formula & system & theory & remark & lattice thermal conductivity κ$_{L}$ at 300 K including only the force-constant perturbation of the defect [W m-1 K-1] \\
\hline
β-SiC & Ni incorporated on the Si sublattice, defect charge +2, concentration 1e20 cm⁻³, carrier-phonon scattering not included & r2SCAN + T-matrix and Boltzmann transport & this method missed its lab check on dopants that give free carriers; the defect's scattering is probably a little low; may not be converged in the phonon mesh & 322 \\